At the GAM level, CsCdP in P6$_3$/mmc shows a volume of 34.9 Å³/atom.